Calculated properties

Crystal & System & Method & Remark & Solute segregation energy, referenced to a substitutional site in bulk Ru (negative values favour segregation) [eV] \\
\hline
Ni at the (10-13)[1-210] symmetric tilt grain boundary in hcp Ru & substituting on the most open Ru site, one solute atom per 0.67 nm² & r²SCAN & this method missed its lab check & -0.04 \\